Compound, Space group, Case, Functional, Remark, Result
Ta3TiC3Si, Cm, "neutral H interstitial, 24-atom cell, from the pure elements", DFT-LDA, doubtful: it includes the strain energy of another functional's geometry, E_f -0.20 eV
(010) BeZnTe₂ surface, "Pmc2₁, no. 26", 7.1 Å film, HSE06 hybrid DFT, -, calculated Eg^dir 2.916 eV
PtCo₇Si₃Ge, "Pm, no. 6", "neutral Si vacancy (site 2 of 3), 24-atom cell, from the pure elements", GGA-PBEsol, -, E_f 3.49 eV
ScRuIn, I4mm, "(110) surface, 11.8 Å film", HSE06 hybrid DFT, -, calculated energy band gap 0.00 eV
Os₂SiGe, "P2₁, no. 4", -, HSE06 hybrid DFT, doubtful: two programs disagree under PBEsol, extinction coefficient at 589 nm 0.633
(001) NbNiB₂ surface, "Pnma, no. 62", 8.1 Å film, GGA-PBEsol, -, work function φ 4.84 eV
CaIr2Ge2, I4/mmm, "Fe substituting for Ir, 1 in 10", HSE06 hybrid DFT, -, electronic DOS in a window of about ±0.4 eV centered on the Fermi energy 0.237 states/eV per atom
CaAl₂SiO₆, "Cc, no. 9", "Ge incorporated on the Al sublattice (4-fold site), 1 in 8", r2SCAN meta-GGA, -, substitutional energy 5.72 eV
Nb3WSe8, -, "neutral Nb vacancy (site 1 of 3) in a sheet, 36-atom cell, from the pure elements", HSE06 hybrid DFT, doubtful: it includes the strain energy of another functional's geometry, E_f 5.82 eV
MgSn₂As₂, -, "thin (11-20)-oriented layer, about 8 Å thick (on the ordered crystal's own axes), with Ge for the outermost Sn", GGA-PBEsol, -, calculated energy band gap 0.00 eV
Ag₄Tl₄S₆TeSe, "P1, no. 1", -, r2SCAN meta-GGA, -, crystal density 6.303 g/cm3; ⟨dNN⟩ 2.567 Å; length of lattice vector a 7.312 Å; b-axis lattice constant 7.356 Å; cell length c 8.532 Å; average nearest-neighbor distance around Se (CN = 4) 2.683 Å
YSn3, -, "(111) film, about 11 Å thick", AM05, doubtful, electronic DOS in a window of about ±0.2 eV centered on the Fermi energy 0.641 states/eV per atom
K₂HfH₆, "P-62m, no. 189", -, WC, -, electron effective mass 1.51 m_0
Mg4Au2Ag3, P-3m1, "neutral Au vacancy, 36-atom cell", HSE06 hybrid DFT, -, electronic DOS in a window of about ±0.4 eV centered on the Fermi energy 0.253 states/eV per atom
Ba₇SrPd₂Au₆, "Fmm2, no. 42", -, GGA-PBEsol, -, ΔHf -0.65 eV atom⁻¹
Mg3Y3CuSi2, P-62m, "neutral Mg-on-Si antisite, 27-atom cell", r2SCAN meta-GGA, -, electronic DOS in a window of about ±0.4 eV centered on the Fermi energy 0.407 states/eV per atom
Co₂HfSi₂, "I4/mmm, no. 139", "Li incorporated on the Hf sublattice, 1 in 5", rMS-RPBEl, doubtful: it includes the strain energy of another functional's geometry, substitutional energy 2.25 eV
Ru₄Ag₂CuNi₅, "Cm, no. 8", -, GGA-PBEsol, -, average nearest-neighbor distance around Cu (CN = 12) 2.578 Å; average nearest-neighbor distance around Ni (CN = 12) 2.609 Å
Sc₃Co₂In₄, "P-6, no. 174", "Rh incorporated on the Co sublattice (6-fold site), 1 in 6", r2SCAN+rVV10, -, substitutional energy -1.49 eV
Pd7Ag5, Pmm2, "neutral Ag vacancy (next to 5 Ag and 7 Pd), 36-atom cell, Pd-rich", PET-OMat-S (machine-learned potential), -, E_f 1.10 eV
(110) Co₃CuAl₄ surface, "P2/m, no. 10", 11.5 Å film, r2SCAN+rVV10, -, electronic DOS in a window of about ±0.2 eV centered on the Fermi energy 0.545 states/eV per atom
Hf₄VS₉Te, "P3m1, no. 156", -, rVV10, -, electronic DOS in a window of about ±0.4 eV centered on the Fermi energy 0.264 states/eV per atom; spin polarization near the Fermi level 48.78 %; highest spin moment of any atom 1.238 μB
CrMn₂Al, "P4/mmm, no. 123", "Ga incorporated on the Al sublattice, 12.5% Ga", r2SCAN meta-GGA, doubtful, length of lattice vector a 3.106 Å; cell length c 5.953 Å; ⟨d⟩ from the doped site to its 14 NNs 2.846 Å; relative variation of the volume per atom 0.025 %
CdHg4SSe4, Imm2, "(010) surface, 8.6 Å film", r2SCAN meta-GGA, -, EA 4.70 eV
CdHg₂Zn₂S₅, "R3m, no. 160", "Bi incorporated on the Cd sublattice, 1 in 4", r2SCAN+SOC, doubtful, substitutional energy 2.57 eV
Nb₂W₂S₅Se₃, "Pm, no. 6", "Cl incorporated on the S sublattice (site 2 of 5), 1 in 10", GFN1-xTB (tight binding), -, electronic DOS in a window of about ±0.4 eV centered on the Fermi energy 0.714 states/eV per atom
CeRh2Ge2, I4/mmm, "(100) surface, 8.2 Å film", SevenNet-0 (machine-learned potential), -, specific surface energy 1.14 J m⁻²
MgPt₂Zn₂Ga₂, "R-3m, no. 166", -, SevenNet-0 (machine-learned potential), -, lowest zone-center optical phonon frequency (negative if imaginary) 32.55 cm-1
La4Te2SeS5, P1, -, r2SCAN meta-GGA, -, formation energy referenced to the P1 phases of La₄Se₃S₅ and La₄Te₃S₅ 15.71 meV atom⁻¹
Fe₃Ni₂, "Pmna, no. 53", -, PBEsol+DMFT, -, largest lasting magnetic moment of any d shell in the paramagnetic regime 2.136 μB; maximum equal-time d-shell moment 2.539 μB
MgInAl, I4mm, "neutral Al-on-Mg antisite, 27-atom cell", r2SCAN meta-GGA, -, electronic DOS in a window of about ±0.4 eV centered on the Fermi energy 0.432 states/eV per atom
titanium disulfide, "R3m, no. 160", "two-dimensional structure, 5 layers", r2SCAN+D3(BJ), -, ⟨dNN⟩ 2.435 Å; out-of-plane distance between the outermost atoms 27.05 Å; mean spacing of neighbouring layers 6.013 Å